- intermetallic NiCuAl2 (No. 160): r2SCAN+rVV10 D(E) averaged from about 0.2 eV below to about 0.2 eV above EF 0.419 states/eV per atom, average vF 5.461 10⁵ m/s
- intermetallic Ti5CrRh4 (No. 123): HSE12 D(E) averaged from about 0.2 eV below to about 0.2 eV above EF 0.264 states/eV per atom
- tantalum tin selenide Ta2SnSe4 (No. 44), (100) facet, 3.4 Å thick layer: DFT-r2SCAN (remark: doubtful) D(E) averaged from about 0.2 eV below to about 0.2 eV above EF 0.479 states/eV per atom
- C54 TiSi2, (110) facet, 6.2 Å thick layer: DFT-PBEsol D(E) averaged from about 0.2 eV below to about 0.2 eV above EF 0.495 states/eV per atom
- TiCoGe2 (P4/nmm), (100) surface, 5.5 Å film: DFT-PBEsol D(E) averaged from about 0.2 eV below to about 0.2 eV above EF 0.855 states/eV per atom
- MgZrZn2 (P4/mmm), (110) surface, 8.7 Å film: r2SCAN+SOC D(E) averaged from about 0.2 eV below to about 0.2 eV above EF 0.611 states/eV per atom
- Y5Pd4Ga (P4/mmm): BEEF-vdW D(E) averaged from about 0.2 eV below to about 0.2 eV above EF 0.620 states/eV per atom
- Nb6MoRu (I4/mmm), (100) surface, 9.1 Å film: DFT-HSE06 D(E) averaged from about 0.2 eV below to about 0.2 eV above EF 0.726 states/eV per atom